Computed values

Se-doped AlN (P63mc, 6.25% of N sites substituted, 3.0×10²¹ cm⁻³) (periodically repeated neutral dopants, lattice constants fixed at the undoped r2SCAN values, no SOC) was studied in LAK on r2SCAN geometries (remark: not checked against measurements; the structure may be peculiar to so small a cell; one dopant per cell can't show mixed charge states), where its number of free carriers each dopant contributes to the host bands equals 0.00.